Calculated properties

At the DFT-HSE06 level, P_C–O_i in 4H-SiC (4H polytype, charge 0, spin 1/2, on the quasi-cubic site of C, about C1 symmetry, nucleus: C with 4 Si at 1.86 to 1.90 Å, 5.4 Å from the atom with the most spin) (remark: this charge is never the stable one; probably depends on the cell's size; sensitive to the k-mesh; rough, as it's sensitive to the k-mesh) shows an isotropic ¹³C hyperfine coupling a of 37.8 MHz and an axial ¹³C hyperfine coupling b (A∥ = a + 2b) of 0.78 MHz.
At the PBEsol on HSE06 geometries level, Zn on C's site in C (Fd-3m) (charge -1, spin 1/2, about C3v symmetry, nucleus: C with 4 C at 1.53 to 1.54 Å, 3.73 Å from the atom with the most spin, mean of 3 alike) (remark: a mean over unlike nuclei or directions) shows an isotropic ¹³C hyperfine coupling a of 4.20 MHz, an axial ¹³C hyperfine coupling b (A∥ = a + 2b) of 1.08 MHz and a net spin on the atom (in its Voronoi cell) of 0.007 electrons.
According to DFT-HSE06, C on O's site next to interstitial Na in alpha-quartz SiO2 (P3221) (charge 0, spin 1/2, about C1 symmetry, nucleus: C with 3 Si at 1.82 to 1.85 Å, part of the defect and with the most spin) has an isotropic ¹³C hyperfine coupling a of 63.0 MHz, an axial ¹³C hyperfine coupling b (A∥ = a + 2b) of 68.7 MHz, a net spin on the atom (in its Voronoi cell) of 0.820 electrons, a net s spin on the atom (in its PAW sphere) of 0.022 electrons and a net p spin on the atom (in its PAW sphere) of 0.383 electrons.
At the PBEsol on HSE06 geometries level, C_O–F_O in HfZrO4 (Pc) (polar orthorhombic phase, Hf and Zr in alternate (001) planes, charge -2, spin 1/2, on the O site with 1 Hf and 2 Zr at a mean 2.11 Å and the O site with 2 Hf and 2 Zr at a mean 2.19 Å, about C1 symmetry, nucleus: C with 2 Zr at 2.09 to 2.15 Å and 2 Hf at 2.12 to 2.14 Å, part of the defect, 4.67 Å from the atom with the most spin) shows an isotropic ¹³C hyperfine coupling a of -0.10 MHz, an axial ¹³C hyperfine coupling b (A∥ = a + 2b) of 0.11 MHz and a net spin on the atom (in its Voronoi cell) of 0.000 electrons.